DFT results

WAl₂O₆ (space group Pbcn)
functional: DFT (r2SCAN)
volume: 9 Å^3/atom

pyrite IrN₂
functional: DFT (r2SCAN)
volume: 9 Å^3/atom

PbTiO2 (space group P2/c)
functional: r2SCAN+U+rVV10
volume: 15 Å^3/atom

Sc₂Ba₂Se₅ (space group Pnna)
functional: DFT (r2SCAN)
volume: 29 Å^3/atom

Lu4Y8Fe4GaPb (space group Immm)
functional: DFT (r2SCAN)
volume: 25 Å^3/atom

Co₂Rb₆O₇ (space group P2₁/c)
functional: DFT (r2SCAN)
volume: 20 Å^3/atom

VSnF₄ (space group Pc)
functional: r2SCAN+U+rVV10
volume: 14 Å^3/atom

W₃Ge₂ (space group P6₃/mmc)
functional: DFT (r2SCAN)
volume: 16 Å^3/atom

Ta₂S₅ (space group C2/m)
functional: rev-vdW-DF2
volume: 21 Å^3/atom

EuNi3N3 (space group C2/c)
functional: r2SCAN+rVV10
volume: 11 Å^3/atom

NbGaCoS₄ (space group Pnnm)
functional: r2SCAN+rVV10
volume: 19 Å^3/atom

CdScPrH₇ (space group C2/m), ISPIN = 1
functional: r2SCAN+rVV10
volume: 10 Å^3/atom

CrNi2Ir (space group P42/mmc)
functional: DFT (r2SCAN)
volume: 12 Å^3/atom

Ca₄C₃ (space group Pc)
functional: DFT (r2SCAN)
volume: 22 Å^3/atom

Ag2TaNbTe5 (space group C2/m)
functional: r2SCAN+rVV10
volume: 26 Å^3/atom

CdZn2TeSe2 (space group Cc)
functional: r2SCAN+rVV10
volume: 26 Å^3/atom

Ba₂GeSiP₄ (space group Cmc2₁)
functional: DFT (r2SCAN)
volume: 27 Å^3/atom

Al₂Mn₃VC₂ (space group P6₃/mmc)
functional: DFT (PBEsol)
volume: 11 Å^3/atom

Y₂LaP₃ (space group C2/m)
functional: r2SCAN+rVV10
volume: 24 Å^3/atom

HfCuF₂ (space group P2/c), ISPIN = 1
functional: DFT (r2SCAN)
volume: 13 Å^3/atom

Zn₃TeSe₂ (space group I-4m2)
functional: r2SCAN+rVV10
volume: 24 Å^3/atom

Fe₃Cr₃Ge₂B (space group P-62m)
functional: DFT (r2SCAN)
volume: 12 Å^3/atom

VTiAgO₅ (space group Pnma)
functional: DFT (r2SCAN)
volume: 13 Å^3/atom

Ti3Nb2Sb (space group Ama2)
functional: DFT (r2SCAN)
volume: 18 Å^3/atom